Task: estimate the r2SCAN+rVV10 result for pseudomorphic Ti on clean ZrN(100).
Answer: biaxial misfit strain (positive if stretched) (against bcc (100) at the same volume per atom) -0.4 %

Q: What does transition-state theory on r2SCAN+rVV10 give for the reaction Ru(dmbd)(CO)3 → Ru(dmbd)(CO)2* + CO* (Ru(dmbd)(CO)3 = tricarbonyl(2,3-dimethylbutadiene)ruthenium) on clean (111) surface of platinum (A = 1.07 nm², P = 10 Pa) (remark: this method missed its lab check on sticking probabilities; its electronic state is in doubt; the adsorbed molecule has a nearly broken bond)?
A: The log10 of the net rate per site in s⁻¹, ignoring competing reactions (150 °C) is 4.2, the log10 of the net rate per site in s⁻¹, ignoring competing reactions (250 °C) is 4.1, the log10 of the net rate per site in s⁻¹, ignoring competing reactions (350 °C) is 4.1 and the log10 of the net rate per site in s⁻¹, ignoring competing reactions (450 °C) is 4.1.

Q: What does HSE06 on r2SCAN geometries give for a Ga atom (bonded to 4 O; 3.95 Å from the defect) at an O vacancy holding one H (charge +1; as H on metal; the missing O was bonded to 2 In, 1 Ga and 1 Zn; nearest metals Ga at 2.0 Å, In at 2.3 Å, Zn at 2.3 Å, In at 2.4 Å and Zn at 3.3 Å) in glassy InGaZnO4 (remark: such values missed their lab check; a learned potential made the glass)?
A: The quadrupole coupling C_Q of ⁷¹Ga is -19.0 MHz.

Task: estimate the HSE06-D3//r2SCAN+rVV10 result for SiH3(NiPr2) adsorbed on fluorinated β-Ga2O3(010), with 2.9 terminal F and 8.7 bridging F per nm² (coverage 0.73 per nm², intact) (remark: not checked against measurements; the surface is metastable, as it has a lower form; at best metastable, as a reacted form is lower in r2SCAN+rVV10).
Answer: adsorption energy (negative if bound) -1.35 eV

Task: estimate the rev-vdW-DF2 result for Si in place of one Ni atom 0.7 Å below the Si-terminated NiSi2(111) surface.
Answer: height of Si above the clean surface's top atoms -0.22 Å, displacement of Si from the lattice site 0.50 Å, distance from Si to the nearest Si 2.45 Å, Bader charge of Si -0.11 e and largest displacement of a host atom 0.29 Å

Q: What does harmonic transition-state theory on optB88-vdW//rev-vdW-DF2 give for Al(CH3)2ClI* + ScI2* → Al(CH3)ClI* + Sc(CH3)I2* on Al3Sc(111) (Al/Sc termination) (remark: the same calculation in rev-vdW-DF2 missed its lab check on barriers; close to its periodic image, so may depend on the cell's size; the barrier may be too low, as DFT didn't follow the whole path; a lower minimum lies just before the saddle; only an estimate, as no saddle converged)?
A: The log10 of the forward rate constant in s⁻¹ (200 °C, per site at unit coverages) is 2.0, the log10 of the forward rate constant in s⁻¹ (300 °C, per site at unit coverages) is 3.9 and the log10 of the forward rate constant in s⁻¹ (400 °C, per site at unit coverages) is 5.2.

Q: What does B2GP-PLYP-D3(BJ)//ωB97X-D3(BJ) give for gaseous MoO2Cl (name: chlorodioxomolybdenum) (remark: not checked against measurements; a ground state's spin is unsure; spin-contaminated)?
A: The anion vertical detachment energy is 2.77 eV.

Q: What does RPBE//rev-vdW-DF2 give for scission of a ring bond in cyclo[CCHCHCHCH]*, yielding CHCHCHCCH*, on Cu(111) (remark: not checked against measurements)?
A: The reaction energy (each species adsorbed separately) is 0.74 eV.

Task: estimate the PBE0-D3(BJ) on r2SCAN+rVV10 geometries result for the reaction P=O + H2O → P(OH)-OH of one molecule with one P=O bond in P2O5-SiO2 glass with an atomic ratio Si:P of 8:1 (model composition Si32P4O74) (at one 1.46 Å bond picked as typical, with the attacked P bonded to 4 O, and the double bond's O to 1 P) (remark: the same calculation in r2SCAN+rVV10 missed its lab check on reaction energies; the glass is a bond-switching model).
Answer: reaction energy (from the free gas and the empty glass, negative if favourable) 0.41 eV

Q: What does rev-vdW-DF2//r2SCAN+rVV10 give for Mo(CO)6 adsorbed on a full inhibitor layer of pivalic acid (bound by tBuCOOH → C5H9O* + O* + ½ H2; 2.6 per nm²), less one molecule per cell, on clean (110) surface of molybdenum (surface cell area 1.54 nm²) (remark: not checked against measurements)?
A: The molecular adsorption energy (negative if bound) is -0.70 eV.

Q: What does ωB97M(2) with measured sublimation enthalpies give for the reaction Ru(cymene)(tmm)(g) + 9 H2(g) + 3 NH3(g) → Ru(s) + 3 HCN(g) + 11 CH4(g) (cymene: p-cymene, tmm: trimethylenemethane) (remark: the same calculation in ωB97M-V missed its lab check)?
A: The reaction enthalpy at 298 K is -4.51 eV.

Task: estimate the r2SCAN result for hexagonal GaN (gallium nitride) (P63mc) (wurtzite-type crystal structure).
Answer: Bader charge of Ga (on the site beside 4 N) 1.63 e and Bader charge of N (on the site beside 4 Ga) -1.63 e

Task: estimate the B3LYP-D4/C-PCM with no outer waters result for the [Ni(C7H3NO4)(H2O)3] species in an aqueous medium (octahedral, triplet, ligand bound by 2 carboxyl O and 1 ring N; ligand, in any protonation state: dipicolinate).
Answer: highest harmonic wavenumber 3827 cm-1

Task: estimate the r2SCAN result for an In atom (neighbours O at 2.10, 2.21, 2.22, 2.22 and 2.33 Å; H at 1.88 Å; nearest metal Ga at 3.04 Å; 1.88 Å from the defect) at an O vacancy holding two H (charge 0; as two H on metals; the missing O was bonded to 3 In and 1 Ga; nearest metals Ga at 1.9 Å, In at 2.2 Å, In at 2.3 Å, In at 2.5 Å and In at 3.4 Å) in indium gallium oxide (amorphous, 2 In per 1 Ga) (remark: such values missed their lab check, which had only other elements; a learned potential made the glass).
Answer: quadrupole coupling C_Q of ¹¹⁵In -111 MHz and field-gradient asymmetry η 0.60

Q: What does ωB97X-D3(BJ) give for gaseous Rh(OH)2⁺ (singlet, cation of: dihydroxorhodium) (remark: a ground state's spin is unsure)?
A: The Hirshfeld charge on the Rh atom is 0.95 e and the Hirshfeld charge on each hydroxo ligand is 0.03 e.

Q: What does r2SCAN+rVV10 give for a lone Rh adatom on a single pseudomorphic Rh layer supported on Ir(111) (remark: the program warned about an electronic state; functionals disagree on its spin; the added element's arrangement is assumed)?
A: The distance to the nearest Rh atom (at its lowest site) is 2.47 Å, the height above the clean surface's outermost atom (at its lowest site) is 1.88 Å, the Bader charge (at its lowest site) is 0.03 e and the magnitude of its Hirshfeld spin moment (at its lowest site) is 1.32 μB.

Task: estimate the r2SCAN ΔSCF on r2SCAN+rVV10 geometries result for a C atom (bonded to 3 H and Si; one of 3 alike) of intact adsorbed SiMe3(OEt) on (-111)-oriented monoclinic HfO2 after surface hydroxylation (2.3 × 10¹⁴ terminal and 2.3 × 10¹⁴ bridging OH groups/cm²) (adsorption density 0.76 nm⁻²) (remark: not checked against measurements).
Answer: core-level C 1s binding-energy shift (relative to C bonded to 3 H and Si in gaseous SiMe3(OEt)) -0.55 eV, initial-state part of the C 1s shift (relative to C bonded to 3 H and Si in gaseous SiMe3(OEt)) 0.70 eV and final-state (screening) part of the C 1s shift (relative to C bonded to 3 H and Si in gaseous SiMe3(OEt)) -1.25 eV

Task: estimate the r2SCAN result for tetragonal SnO2 (P42/mnm) doped with 5.7×10²⁰ cm⁻³ Ta (2.08% of the Sn sites) (periodic charge-neutral doping, pristine r2SCAN lattice constants, SOC not included) (remark: the same calculation in HSE06 missed its lab check).
Answer: Fermi level above the valence band edge 2.718 eV, rise of the absorption edge 1.060 eV, optical effective mass of the electrons 0.350 m_e and unscreened plasma energy 1.50 eV

Q: What does r2SCAN give for an O atom (bonded to 2 Ga and 1 Zn; 2.79 Å from the defect) at interstitial H (charge +1; as a hydroxyl; nearest metals Ga at 2.4 Å, In at 2.6 Å, Zn at 2.6 Å, Ga at 2.8 Å and In at 3.1 Å) in amorphous In-Ga-Zn oxide (In:Ga:Zn = 3:2:1) (remark: not checked against measurements; a learned potential made the glass; without the cell's charged background, about 0.2 eV higher per unit of positive charge; with the core hole its sign may differ)?
A: The initial-state O 1s binding-energy shift (relative to its element's mean in the defect-free film) is -0.32 eV and the initial-state O 1s binding-energy shift (relative to the same atom without the defect) is 0.10 eV.

Task: estimate the CCSD(T)//ωB97X-D3(BJ) result for the appearance of H⁺ from gaseous CH2FO under electron impact (co-products: HCOF + 2 e⁻) (parent molecule: fluoromethoxy radical) (remark: not checked against measurements).
Answer: thermochemical threshold energy at 0 K 13.96 eV

Q: What does HSE06 ΔSCF on r2SCAN+rVV10 geometries give for an N atom (in a molecule with no bond to the surface; bonded to 3 H; accepting an H bond from O, donating an H bond to O) of intact adsorbed NH3 on amorphous SiO2 with 4.1 OH groups/nm² (adsorption density 0.69 nm⁻²) (remark: its lab check passed, but had no case like this; one small patch, and a learned potential made the glass; the surface is metastable, as it has a lower form)?
A: The core-level N 1s binding energy (from the vacuum level of the adsorbate-free surface, calibrated to one measured line) is 405.67 eV.

Q: What does optB88-vdW//rev-vdW-DF2 give for ReO3-type titanium trifluoride (remark: not checked against measurements; open d shells are described poorly without a U)?
A: The formation energy is -3.52 eV/atom.
As measured, TiF3 (R-3c) has a formation enthalpy of -343.1 kcal/mol (298 K).

Q: What does PBEsol give for interfacial N in the Mo(110)/Ta-TaN(0001) coincidence interface (Ta-terminated TaN, WC structure type) (1 solute per 1.05 nm², 15:14 surface unit cell match, twist angle 0.4°, TaN strain 1.4% and -0.7%) (remark: not checked against measurements; an idealized interface, with no sites tried inside the TaN)?
A: The segregation energy from an interstitial site in bulk Mo (negative if bound) (most stable site) is -2.31 eV.

Task: estimate the LDA on r2SCAN+rVV10 geometries result for a polar Pca2_1 Hf0.5Zr0.5O2(001) slab between the (110) faces of two molybdenum electrodes shorted together (8 cation planes thick, ordered alloy, bcc Mo strained to fit the film, abrupt single-domain model, polarization counted from cubic fluorite, with Y in place of all the outermost cations and 1/2 O removed for each outermost cation at its top interface, at the top electrode) (remark: the same calculation in r2SCAN+rVV10 missed its lab check; includes any change in the interface's bonding).
Answer: change in the electron barrier on polarization switching (pointing away from the electrode minus toward it) 1.98 eV